DFT results

the study of a defect (r2SCAN+rVV10, against HSE06's band edges) predicts that Cl on Se's site in Cd3Se2S (space group Cc) has a defect's formation energy in mid-gap, under the growth that favours it of -0.14 eV.